According to HISS, a dangling bond on an N atom bonded to three Ga, near the HfO2–GaN(0001) interface (distance from interface 2 1.2 Å, within GaN, (000-1) N-face in contact with HfO2) (remark: one site in one model; shallow levels aren't counted) has an energetically favoured charge state with EF at the top of the GaN valence band of 0.00 e and a thermodynamically stable charge state at EF = E_CBM in GaN of -1 e.

At the PBE0-D3(BJ)/SMD//B3LYP-D4 with no outer waters level, the aqueous equilibrium [Zn(NO3)(H2O)5]⁺ + NO3⁻ ⇌ [Zn(NO3)2(H2O)4] + H2O (ligand, in any protonation state: nitrate) (remark: the same calculation in ωB97M-V/SMD missed its lab check; the method's mean absolute error on like measurements is 8.8 log units) shows a log K for binding at 25 °C of 1.0.

According to DD-RSH-CAM, the Sb_{Se} defect in alpha-arsenic(III) selenide (site 4e (2 × As, mean bond length 2.45 Å)) (remark: this method missed its lab check) has an E(+/0) - E_VBM of 0.63 eV, an E_CBM - E(+/0) of 1.56 eV, an E(0/−) - E_VBM of 1.13 eV and an E_CBM - E(0/−) of 1.06 eV.

According to r2SCAN-D4//PBE0-D3(BJ), the gas-phase reaction WO2Cl2 + NH3 → WO2Cl(NH2) + HCl (remark: not checked against measurements; the barrier from the reactants' complex may be much higher) has a Δ‡H (one step, 298 K, from separated reactants) of 51.2 kJ mol⁻¹.

According to r2SCAN meta-GGA, the (V_{C}–B_{Si}) defect complex in 4H-silicon carbide (space group #186) (ground-state configuration in each charge state) (remark: not checked against measurements) has a P_min (q = -1, EF at VBM), lowest principal value of the elastic dipole tensor Pij (P > 0 for expansion) of -26.7 eV, an intermediate principal double-force moment of the defect (elastic dipole, positive = expansive), charge -1, Fermi level at the top of the valence band of -5.5 eV and a largest eigenvalue of the defect force-dipole tensor at charge -1, with the Fermi level at the valence band edge (positive when the defect expands the lattice) of 4.7 eV.

According to harmonic transition-state theory on RPBE//rev-vdW-DF2, the reaction Ta(N(CH3)2)3N* → Ta(N(CH3)2)2N* + N(CH3)2* on N-terminated ε-TaN(10-11) has a log10 of the rate constant of the forward reaction in s⁻¹ at 200 °C of 8.7, a log10 of the rate constant of the forward reaction in s⁻¹ at 300 °C of 9.3, a log10 of the rate constant of the forward reaction in s⁻¹ at 400 °C of 9.6 and a log10 kb (s⁻¹ per site, unit coverages) at 300 °C of 0.2.

According to r2SCAN+rVV10, benzotriazole adsorbed on bare Cu(111) slab (lateral cell area: 0.88 nm²) has a molecular E_ads, negative for exothermic adsorption of -1.11 eV.

At the HSE06 hybrid DFT level, the (Si_{i}–Sn_{Si}) defect complex in diamond cubic silicon (charge +1, spin 1/2, about Cs symmetry, nucleus: Sn with 5 Si at 2.52 to 2.68 Å, part of the defect, 2.68 Å from the atom with the most spin) (remark: this charge is never the stable one; rough, as it's sensitive to the k-mesh; the isotropic part lacks core polarization) shows a ¹¹⁹Sn isotropic hyperfine parameter of -14.0 MHz and an anisotropic ¹¹⁹Sn hyperfine coupling constant b (A∥ = a + 2b) of -3.92 MHz.

According to ωB97M-V//ωB97X-D3(BJ), the gas-phase ligand exchange TiF4 + Al(CH3)2Cl → TiClF3 + Al(CH3)2F (remark: not checked against measurements) has a H(products) − H(reactants) at 298 K of 6.6 kJ mol⁻¹, a Gibbs free energy of the products relative to the reactants at 100 °C and 1 bar of 1.4 kJ mol⁻¹, a Gibbs free energy of the products relative to the reactants at 200 °C and 1 bar of 0.0 kJ mol⁻¹, a Gibbs free energy of the products relative to the reactants at 300 °C and 1 bar of -1.4 kJ mol⁻¹ and a Gibbs free energy of the products relative to the reactants at 400 °C and 1 bar of -2.7 kJ mol⁻¹.

At the r2SCAN+rVV10 level, one HF molecule in organosilicate glass (SiCOH) with one methyl group to three Si (modelled as Si30C10O55H30) (at one cell's bottleneck, centred 2.55 Å from the nearest atom of the undisturbed glass, closest contact H to O 2.01 Å, at the transition state) (remark: the glass is a bond-switching model; a lower path may be missing) shows a total Bader charge of the molecule of -0.03 e, a molecular bond length d of 0.937 Å, a greatest distance moved by any atom of the glass of 0.15 Å and a strain energy E_strain of the host glass of 0.08 eV.

According to r2SCAN meta-GGA, wurtzite AlN with In on 12.5% of the cation sites and Y on 12.5% of the cation sites (stress-free, one quasi-random Al36In6Y6N48 cell) (remark: the same calculation in r2SCAN+rVV10 missed its lab check) has a piezoelectric coupling coefficient kt^2 of 8.4 %.

According to r2SCAN meta-GGA, a Zn atom (bonded to 4 O; 3.97 Å from the defect) at interstitial H (charge -1; as H on metal; nearest metals Zn at 1.6 Å, In at 1.8 Å, In at 3.0 Å, Ga at 3.2 Å and In at 3.2 Å) in amorphous In-Ga-Zn-O (In:Ga:Zn = 4:1:1) (remark: not checked against measurements; a learned potential made the glass; usually not the lowest form at this charge; without the cell's charged background, about 0.2 eV higher per unit of positive charge; with the core hole its sign may differ) has a Zn 1s XPS binding energy shift (initial-state approximation) referenced to the mean of all Zn sites in the defect-free film of -0.09 eV and an initial-state Zn 1s core-level shift (CLS) from the same atom's binding energy in the pristine structure of -0.03 eV.